compound & space group & theory & result \\
\hline
La2IrAuZn4 & Amm2 & r²SCAN & unscreened Drude plasma energy 3.52 eV; minimum unscreened plasma energy over polarizations 2.91 eV; lowest bulk plasmon energy 12.75 eV; quasi-static Q_LSPR (−ε_1/ε_2) at 633 nm 0.09; solar absorptivity of the opaque material 41 %; visible light transmittance of a 10 nm film 24 % \\
TiNb10 & C2/m & r²SCAN & unscreened Drude plasma energy 5.59 eV; minimum unscreened plasma energy over polarizations 5.50 eV; lowest bulk plasmon energy 10.57 eV; quasi-static Q_LSPR (−ε_1/ε_2) at 633 nm 0.21; solar absorptivity of the opaque material 30 %; visible light transmittance of a 10 nm film 24 % \\
Rh8Ir2Pt & C2/m, No. 12 & r²SCAN & unscreened Drude plasma energy 7.56 eV; minimum unscreened plasma energy over polarizations 7.43 eV; lowest bulk plasmon energy 8.88 eV; quasi-static Q_LSPR (−ε_1/ε_2) at 633 nm 1.1; solar absorptivity of the opaque material 17 %; visible light transmittance of a 10 nm film 10 % \\
SrCu3Ga2 & P6/mmm, No. 191 & r²SCAN & unscreened Drude plasma energy 5.58 eV; minimum unscreened plasma energy over polarizations 4.72 eV; lowest bulk plasmon energy 13.11 eV; quasi-static Q_LSPR (−ε_1/ε_2) at 633 nm 0.70; solar absorptivity of the opaque material 31 %; visible light transmittance of a 10 nm film 32 % \\
CaRhAl & Pnma, No. 62 & r²SCAN & unscreened Drude plasma energy 4.37 eV; minimum unscreened plasma energy over polarizations 4.07 eV; lowest bulk plasmon energy 13.46 eV; quasi-static Q_LSPR (−ε_1/ε_2) at 633 nm 0.22; solar absorptivity of the opaque material 37 %; visible light transmittance of a 10 nm film 24 % \\
Ta2Fe3Ir & P6_3/mmc, No. 194 & r²SCAN & unscreened Drude plasma energy 2.30 eV; lowest bulk plasmon energy 20.93 eV; quasi-static Q_LSPR (−ε_1/ε_2) at 633 nm 0.02; solar absorptivity of the opaque material 37 %; visible light transmittance of a 10 nm film 17 %; width of the hyperbolic region 0.00 eV \\
Au2ZnAl & Cm & r²SCAN & unscreened Drude plasma energy 7.21 eV; minimum unscreened plasma energy over polarizations 5.74 eV; quasi-static Q_LSPR (−ε_1/ε_2) at 633 nm 1.1; solar absorptivity of the opaque material 27 %; visible light transmittance of a 10 nm film 24 %; width of the hyperbolic region 0.00 eV \\
SrZnIn3 & I4mm, No. 107 & r²SCAN & unscreened Drude plasma energy 4.84 eV; minimum unscreened plasma energy over polarizations 2.87 eV; lowest bulk plasmon energy 11.11 eV; quasi-static Q_LSPR (−ε_1/ε_2) at 633 nm 0.14; solar absorptivity of the opaque material 37 %; visible light transmittance of a 10 nm film 17 % \\
Np2AmO6 & P-3m1, No. 164 & r2SCAN+U & unscreened Drude plasma energy 1.29 eV; minimum unscreened plasma energy over polarizations 0.44 eV; lowest bulk plasmon energy 12.73 eV; solar absorptivity of the opaque material 82 %; visible light transmittance of a 10 nm film 77 %; width of the hyperbolic region 0.00 eV \\
Pd6GaSn2 & P-62m, No. 189 & r²SCAN & unscreened Drude plasma energy 5.64 eV; minimum unscreened plasma energy over polarizations 5.54 eV; lowest bulk plasmon energy 17.58 eV; solar absorptivity of the opaque material 41 %; visible light transmittance of a 10 nm film 20 %; width of the hyperbolic region 0.00 eV \\
PdAu2Al6 & Immm, No. 71 & r²SCAN & unscreened Drude plasma energy 7.73 eV; minimum unscreened plasma energy over polarizations 7.64 eV; lowest bulk plasmon energy 2.46 eV; optical transparency window width ΔE above the plasmon 0.00 eV; quasi-static Q_LSPR (−ε_1/ε_2) at 633 nm 4.5; solar absorptivity of the opaque material 23 % \\
TcAl6 & Cmcm, No. 63 & r²SCAN & unscreened Drude plasma energy 3.29 eV; minimum unscreened plasma energy over polarizations 2.52 eV; lowest bulk plasmon energy 18.05 eV; solar absorptivity of the opaque material 45 %; visible light transmittance of a 10 nm film 15 %; width of the hyperbolic region 0.00 eV \\
LaMg2InSn & I4mm, No. 107 & r²SCAN & unscreened Drude plasma energy 3.49 eV; minimum unscreened plasma energy over polarizations 3.08 eV; lowest bulk plasmon energy 11.95 eV; solar absorptivity of the opaque material 44 %; visible light transmittance of a 10 nm film 24 %; width of the hyperbolic region 0.00 eV \\
Sc4Ni2PdZn & R-3m, No. 166 & r²SCAN & unscreened Drude plasma energy 4.94 eV; minimum unscreened plasma energy over polarizations 4.57 eV; lowest bulk plasmon energy 13.17 eV; solar absorptivity of the opaque material 42 %; visible light transmittance of a 10 nm film 41 %; width of the hyperbolic region 0.00 eV \\
Y5ZrSb6 & C2/m & r2SCAN+rVV10 & unscreened Drude plasma energy 3.02 eV; minimum unscreened plasma energy over polarizations 2.90 eV; lowest bulk plasmon energy 15.29 eV; solar absorptivity of the opaque material 59 %; visible light transmittance of a 10 nm film 32 %; width of the hyperbolic region 0.00 eV \\
LaPd6Sb4 & P-6m2, No. 187 & r²SCAN & unscreened Drude plasma energy 3.60 eV; minimum unscreened plasma energy over polarizations 3.14 eV; lowest bulk plasmon energy 14.53 eV; quasi-static Q_LSPR (−ε_1/ε_2) at 633 nm 0.22; solar absorptivity of the opaque material 42 %; visible light transmittance of a 10 nm film 37 % \\
La3Rh2Pd2Ge4 & Immm, No. 71 & r²SCAN & unscreened Drude plasma energy 3.52 eV; minimum unscreened plasma energy over polarizations 2.77 eV; lowest bulk plasmon energy 13.10 eV; quasi-static Q_LSPR (−ε_1/ε_2) at 633 nm 0.15; solar absorptivity of the opaque material 44 %; visible light transmittance of a 10 nm film 39 % \\
Th2U2N7 & Fd-3m & r²SCAN & unscreened Drude plasma energy 1.43 eV; lowest bulk plasmon energy 13.22 eV; solar absorptivity of the opaque material 70 %; visible light transmittance of a 10 nm film 57 %; mean imaginary part of the interband dielectric function from 800 to 2500 nm 8.9 \\
Sc2AuZn16 & R3m, No. 160 & r²SCAN & unscreened Drude plasma energy 3.82 eV; lowest bulk plasmon energy 12.63 eV; solar absorptivity of the opaque material 36 %; visible light transmittance of a 10 nm film 18 %; width of the hyperbolic region 0.00 eV; mean imaginary part of the interband dielectric function from 800 to 2500 nm 50 \\
Ba2Ta5O9 & P4/mmm, No. 123 & r²SCAN & unscreened Drude plasma energy 3.19 eV; minimum unscreened plasma energy over polarizations 1.06 eV; lowest bulk plasmon energy 1.00 eV; interband threshold energy E_ib 0.89 eV; optical transparency window width ΔE above the plasmon 0.00 eV; solar absorptivity of the opaque material 63 % \\
Zr2InC MAX phase & - & r²SCAN & unscreened Drude plasma energy 3.84 eV; minimum unscreened plasma energy over polarizations 1.79 eV; lowest bulk plasmon energy 15.54 eV; solar absorptivity of the opaque material 48 %; visible light transmittance of a 10 nm film 24 %; width of the hyperbolic region 0.00 eV \\
SrZnGaGe2 & I-4m2 & r²SCAN & unscreened Drude plasma energy 4.90 eV; minimum unscreened plasma energy over polarizations 2.82 eV; lowest bulk plasmon energy 13.55 eV; solar absorptivity of the opaque material 40 %; visible light transmittance of a 10 nm film 14 %; width of the hyperbolic region 0.00 eV \\
Pd5Bi2Sb2 & C2/m, No. 12 & r²SCAN & unscreened Drude plasma energy 4.79 eV; minimum unscreened plasma energy over polarizations 4.39 eV; lowest bulk plasmon energy 10.48 eV; quasi-static Q_LSPR (−ε_1/ε_2) at 633 nm 0.37; solar absorptivity of the opaque material 34 %; visible light transmittance of a 10 nm film 23 % \\
Hf2Zn3In3 & Pmmm, No. 47 & r²SCAN & unscreened Drude plasma energy 5.27 eV; minimum unscreened plasma energy over polarizations 4.92 eV; lowest bulk plasmon energy 13.29 eV; solar absorptivity of the opaque material 45 %; visible light transmittance of a 10 nm film 16 %; width of the hyperbolic region 0.00 eV \\
ScMg2Pd3 & Cmmm & r²SCAN & unscreened Drude plasma energy 5.25 eV; minimum unscreened plasma energy over polarizations 4.13 eV; lowest bulk plasmon energy 9.11 eV; quasi-static Q_LSPR (−ε_1/ε_2) at 633 nm 0.91; solar absorptivity of the opaque material 32 %; visible light transmittance of a 10 nm film 43 % \\
Zr2CuGa3 & P63/mmc & r²SCAN & unscreened Drude plasma energy 3.15 eV; minimum unscreened plasma energy over polarizations 2.87 eV; lowest bulk plasmon energy 16.33 eV; solar absorptivity of the opaque material 46 %; visible light transmittance of a 10 nm film 20 %; width of the hyperbolic region 0.00 eV \\
NbRhTe5 & Cmcm & r2SCAN+rVV10 & unscreened Drude plasma energy 3.03 eV; minimum unscreened plasma energy over polarizations 1.94 eV; lowest bulk plasmon energy 18.35 eV; solar absorptivity of the opaque material 53 %; visible light transmittance of a 10 nm film 33 %; width of the hyperbolic region 0.00 eV \\
Mg4Pd2In5 & P2/m, No. 10 & r²SCAN & unscreened Drude plasma energy 5.97 eV; minimum unscreened plasma energy over polarizations 5.00 eV; lowest bulk plasmon energy 10.92 eV; quasi-static Q_LSPR (−ε_1/ε_2) at 633 nm 1.5; solar absorptivity of the opaque material 18 %; visible light transmittance of a 10 nm film 19 % \\
Sc4Ru2PtIn & R-3m, No. 166 & r²SCAN & unscreened Drude plasma energy 3.65 eV; minimum unscreened plasma energy over polarizations 3.43 eV; lowest bulk plasmon energy 12.88 eV; quasi-static Q_LSPR (−ε_1/ε_2) at 633 nm 0.05; solar absorptivity of the opaque material 42 %; visible light transmittance of a 10 nm film 36 % \\
ScPd3Ga3 & R-3, No. 148 & r²SCAN & unscreened Drude plasma energy 2.99 eV; minimum unscreened plasma energy over polarizations 2.91 eV; lowest bulk plasmon energy 12.15 eV; quasi-static Q_LSPR (−ε_1/ε_2) at 633 nm 0.07; solar absorptivity of the opaque material 41 %; visible light transmittance of a 10 nm film 19 % \\
Hf2Ga & P6_3/mmc, No. 194 & r²SCAN & unscreened Drude plasma energy 4.18 eV; minimum unscreened plasma energy over polarizations 3.46 eV; lowest bulk plasmon energy 17.06 eV; solar absorptivity of the opaque material 47 %; visible light transmittance of a 10 nm film 24 %; width of the hyperbolic region 0.00 eV \\
Mg6Ag2In & Immm, No. 71 & r²SCAN & unscreened Drude plasma energy 4.88 eV; minimum unscreened plasma energy over polarizations 4.63 eV; lowest bulk plasmon energy 10.14 eV; quasi-static Q_LSPR (−ε_1/ε_2) at 633 nm 1.7; solar absorptivity of the opaque material 17 %; visible light transmittance of a 10 nm film 21 % \\